At the RPBE//r2SCAN+rVV10 level, the reaction Al(CH3)3(g) → Al(CH3)2* + CH3* (dissociative adsorption) at two neighbouring rebonded atoms at a step's foot (bare Si and bare Si) on otherwise H-saturated Si(001)(2×1) containing rebonded SB steps (periodic surface cell, 4.73 nm²) (remark: not checked against measurements) shows a precursor-state adsorption energy before reaction (negative = bound) of -0.22 eV and a ΔE_rxn from the separated reactants to the product of -2.06 eV.
At the HSE06-D3(BJ)//r2SCAN+rVV10 level, the reaction Si3H8(g) → SiH(SiH3)2* + H* (dissociative adsorption) at the two atoms of one dimer (bare Ge and bare Ge) on clean Ge(001) 2×1 (periodic surface cell, 2.56 nm²) (remark: not checked against measurements) shows a precursor-state adsorption energy before reaction (negative = bound) of -1.07 eV and a ΔE_rxn from the separated reactants to the product of -2.31 eV.
According to HSE06-D3(BJ)//r2SCAN+rVV10, the etch step *Hf + *OH + HF(g) → *Hf-F + H2O(g) (HF turning OH into H2O) on OH-terminated a-HfO2, 6.7 OH/nm² (1.19 nm^2 surface supercell) (remark: not checked against measurements; one patch of a glass that a learned potential made) has an adsorption energy of the unreacted molecule (negative = exothermic) of -0.95 eV and a reaction energy from the separated reactants to the separated products, at the best site found of -0.72 eV.
According to RPBE//r2SCAN+rVV10, the reaction (O)2TiCl2* + H2O → (O)2TiCl(OH)* + HCl (co-reactant's ligand exchange; following O-H* + TiCl4 → O-TiCl3* + HCl and then O-H* + O-TiCl3* → (O)2TiCl2* + HCl; the grafted Ti is bonded to two O of the surface) on anatase TiO2(001) with a terminal hydroxyl coverage of 4.7 OH/nm² (periodic surface cell, 1.28 nm²) (remark: not checked against measurements) has a precursor-state adsorption energy before reaction (negative = bound) of -0.17 eV, a reaction energy from separated reactants to separated products of 0.23 eV, an E(adsorbed products) − E(separated reactants), before desorption of 0.06 eV and an energy required to desorb the gaseous product of 0.17 eV.
At the ωB97M-V//r2SCAN+rVV10 with a CCSD(T) cluster correction level, the etch step (*O)3SiCl + H2O(g) → (*O)3Si(OH) + HCl(g) (H2O replacing Cl) on (101) surface of α-cristobalite SiO2 with 4.9 Cl/nm² (1.63 nm^2 surface supercell) (remark: not checked against measurements) shows an adsorption energy of the unreacted molecule (negative = exothermic) of -0.27 eV, a reaction energy from the separated reactants to the separated products of -0.22 eV, an energy of the adsorbed products relative to the separated reactants, before desorption of -0.45 eV and an E_des(product) of 0.23 eV.
At the rev-vdW-DF2//r2SCAN+rVV10 level, the etch step (*Ge)(*Si)(*SiCl)GeCl + HCl(g) → (*Si)(*SiCl)GeCl2 + *GeH (HCl breaking the Ge-Ge back bond) on Si0.5Ge0.5(100)-(2×1), with one Cl on each dimer atom (at the Ge that starts bonded to Cl at 2.16, Si at 2.40, Si at 2.47 and Ge at 2.44 Å, whose 2.44 Å bond breaks, 1.22 nm² cell) (remark: not checked against measurements; one random arrangement of the alloy) shows an adsorption energy of the pre-reaction complex (negative if exothermic) of -0.15 eV and a reaction energy ΔE_r (product relative to isolated reactants) of 0.54 eV.
At the RPBE//r2SCAN+rVV10 level, the reaction N-SiH2(NEt2)* + NH3 → N-SiH2(NH2)* + HNEt2 (co-reactant's ligand exchange; following N-H* + SiH2(NEt2)2 → N-SiH2(NEt2)* + HNEt2; the grafted Si is bonded to one NH of the surface) on β-Si3N4(0001) terminated with 6.0 NH2 and 6.0 NH groups per nm² (periodic surface cell, 1.50 nm²) (remark: not checked against measurements) shows a precursor-state adsorption energy before reaction (negative = bound) of 0.14 eV, a reaction energy from separated reactants to separated products of -0.36 eV, an E(adsorbed products) − E(separated reactants), before desorption of -0.18 eV and an energy required to desorb the gaseous product of -0.18 eV.
According to HSE06-D3(BJ)//r2SCAN+rVV10, the reaction SiMe3(NMe2) → SiMe3* + NMe2* (dissociative adsorption) on unpassivated a-Al2O3 surface (slab area 1.11 nm² per cell) (remark: not checked against measurements; one patch of a glass that a learned potential made) has an energy of adsorption of the unreacted species (exothermic taken as negative) of -1.98 eV, a ΔE_rxn (separated reactants → product) of -2.30 eV and a reaction energy (from the separated reactants to the product, at the best site found) of -2.81 eV.
At the RPBE//r2SCAN+rVV10 level, the ligand transfer Cl* + Al(CH3)3 → CH3* + AlCl(CH3)2, which hands CH3 to a top Zn atom (originally bonded to 4 Cl) on δ-ZnCl2(100) (1.82 nm² cell) (remark: not checked against measurements) shows an adsorption energy of the unreacted molecule (negative = exothermic) of 0.21 eV, a reaction energy from the separated reactants to the separated products of 0.31 eV, an energy of the adsorbed products relative to the separated reactants, before desorption of 0.97 eV, an E_des(product) of -0.66 eV and an overall reaction energy for the lowest-energy surface structure found, separated reactants to separated products of 0.29 eV.
At the rev-vdW-DF2//r2SCAN+rVV10 level, the reaction BH3(g) → BH2* + H* (dissociative adsorption) at the two atoms of one dimer (bare Si and bare Si) on clean Si(001)-2×1, with one C atom in the nearest like top site that isn't bonded to the site (2.36 nm² cell) (remark: not checked against measurements) shows a precursor-state adsorption energy before reaction (negative = bound) of -1.97 eV and a ΔE_rxn from the separated reactants to the product of -1.95 eV.
According to RPBE//r2SCAN+rVV10, the etch step NF3(g) → F (on 2 Mo) + NF2 (near the surface, with no covalent bond to it) (NF3 breaking its N-F bond) on monolayer MoS2, with one top S in 16 missing (supercell cross-section 1.40 nm²) (remark: not checked against measurements) has an adsorption energy of the pre-reaction complex (negative if exothermic) of 0.12 eV.